First-principles data

Calculations on BaMg2Au2 (I4/mmm) (+0.75% uniaxial strain along [001]) with DFT-HSE06 yield a theoretical energy gap of 0.00 eV.
With DFT-PBEsol, we obtain for Co2NiPt2 (Imm2) (-1.5% biaxial strain in the (001) plane) a magnetic moment per atom of 0.97 μB per atom.
With DFT-PBEsol, we obtain for SrPdFeP2 (F222) a D_calc of 5.853 g/cm3, a mean nearest-neighbour distance of 2.508 Å, a lattice parameter along the a axis of 5.612 Å, a b-axis lattice constant of 5.616 Å, a cell parameter along the c axis of 11.23 Å and a ⟨d_NN⟩ (P site, 4-fold coordination) of 2.330 Å.
Calculations on Br3HgTl (Pm-3m) with DFT-PBEsol yield a volume of 32.6 Å³/atom.